Calculated properties

Crystal, Method, Hirshfeld charge on the Rh in the first reactant [e], Si-Si distance (reacting bond in the second reactant) [Å], Si-Si Mayer bond order (reacting bond in the second reactant), Hirshfeld charge on the Si at the reaction site in the second reactant [e]
bimolecular oxidative-addition reaction between RhH(PF3)3(g) and Si2H6(g) producing RhH(SiH3)2(PF3)3(g), ωB97X-D3(BJ), -0.06, 2.33, 0.95, 0.2